| crystal | case | theory | remark | result |
|---|---|---|---|---|
| AbA-CaC-AbA polytype of 3-layer MoSe2 | anions in capital letters, lowest plane first, gate-doped equally from both sides, carrier distribution at 300 K, atoms not allowed to move | rev-vdW-DF2 | not checked against measurements; rough if the carriers fill a light pocket | Fermi level relative to the valence band maximum at a hole density of 3×10¹³ cm⁻² -62 meV; Fermi level relative to the valence band maximum at a hole density of 1×10¹³ cm⁻² -7 meV; Fermi level relative to the valence band maximum at a hole density of 0.3×10¹³ cm⁻² 32 meV; Fermi level (CBM set to zero) when doped with 0.3×10¹³ electrons per square centimetre -69 meV; Fermi level (CBM set to zero) when doped with 1×10¹³ electrons per square centimetre -36 meV; Fermi level (CBM set to zero) when doped with 3×10¹³ electrons per square centimetre -2 meV |
| 3-layer stack of BN in Ab Ca Ab stacking | anions in capital letters, lowest plane first, gate-doped equally from both sides, carrier distribution at 300 K, atoms not allowed to move | LDA | not checked against measurements; rough if the carriers fill a light pocket | Fermi level relative to the valence band maximum at a hole density of 3×10¹³ cm⁻² 16 meV; Fermi level relative to the valence band maximum at a hole density of 1×10¹³ cm⁻² 47 meV; Fermi level relative to the valence band maximum at a hole density of 0.3×10¹³ cm⁻² 78 meV |